Computed values

scandium gallium silicide (Sc<sub>4</sub>Ga<sub>5</sub>Si<sub>3</sub>) [Cm] was studied in HISS, where its density of states within about 0.4 eV of the Fermi energy equals 0.378 states/eV per atom.

Within r2SCAN+SOC, Sn2Sb3As3 [Fmm2] is found to have a density of states within about 0.4 eV of the Fermi energy of 0.384 states/eV per atom.